Within DFT-r2SCAN, Au₃InSn in P2₁/m is found to have a real permittivity ε′ at 633 nm of -18 and an ε_2 at 633 nm of 19.

AlGe₄Hf₂ in P-4m2 was studied in DFT-r2SCAN, where its real permittivity ε′ at 633 nm equals 4.0 and its ε_2 at 633 nm equals 26.